Computed values

a-AlOF, ligand transfer F* + SnCl4 → Cl* + SnFCl3, which hands Cl to a top Al atom (originally bonded to 4 F and 2 O), simulation cell with a 1.39 nm² cross-section parallel to the surface by r2SCAN+rVV10 (remark: one site of one small amorphous model; the starting site has a lower form) => interatomic Cl-Al distance in the activated complex (bond made by the reaction) 2.31 Å, interatomic Sn-F distance in the activated complex (bond made by the reaction) 2.02 Å, Sn-Cl separation at the saddle point (bond broken in the reaction) 3.97 Å, F-Al separation at the saddle point (bond broken in the reaction) 1.82 Å, lower limit of the imaginary vibrational frequency at the transition state 50 cm^-1
decomposition of adsorbed CCCHCHCC to adsorbed CCHCHCC and adsorbed atomic carbon on the Ir(100) surface by rev-vdW-DF2 (remark: this method missed its lab check) => energy barrier for the surface reaction from the adsorbed initial state 1.39 eV
amorphous oxide with a metal composition of In:Ga:Zn = 1:1:2, Zn atom (bonded to 4 O at 1.90 to 2.03 Å) (the higher in coupling of 2 such), quenched, defect-free, sample ID 8 by LAK on r2SCAN geometries (remark: such values missed their lab check; a learned potential made the glass) => ⁶⁷Zn NQCC (C_Q) -17.7 MHz
a-Si3N4 with 4.3 NH2 sites/nm² and 4.3 NH sites/nm², band of the antisymmetric N-C stretch of CH3 bonded to N (mixed with the rock of CH3 bonded to N; the higher in wavenumber of 2 such; 3 modes per cell) at the reacting site after the step N-H* + Hf(NMe2)4 → N-Hf(NMe2)3* + HNMe2, cell covering 1.2 square nanometres by r2SCAN+rVV10 (remark: such values missed their lab check in r2SCAN+rVV10; one small patch, and a learned potential made the glass; the product may have lower forms) => intensity-weighted mean harmonic frequency 1158 cm^-1